Calculated properties

At the r2SCAN+rVV10 level, R-3 MgTiO3(01-12) on Cmc21 Si2N2O(110) shows a W_sep of 3.05 J m-2, a d_min (film–substrate) of 1.65 Å and an interfacial dipole of -1.12 eV.
According to r2SCAN+rVV10 with HSE06 band edges, Cmc21 Si2N2O(100) on P42/mnm Bi2MgO6(101) has a valence band offset ΔE_v (positive if lower in Bi2MgO6) of 0.23 eV and a conduction band offset ΔE_c (positive if lower in Bi2MgO6) of 5.81 eV.
At the r2SCAN with HSE06 band edges level, crystalline Ti3TaN4 on amorphous Al2O3 with 4.5 O/nm² between them (remark: a learned potential made the glass; doubtful) shows a Φ_Bp of 3.217 eV.
At the r2SCAN+rVV10 with HSE06 band edges level, the CaIn2P2(0001)/BAs(111)B heterojunction shows a valence band offset ΔE_v (positive if lower in BAs) of 0.37 eV and a conduction band offset ΔE_c (positive if lower in BAs) of -0.24 eV.